LaScSe3 [Pnma, orthorhombic]
functional: the Wannier-Mott model (on r2SCAN's masses and permittivity)
remark: by the Wannier-Mott model
theoretical exciton binding energy included in the optical gap: 0.05 eV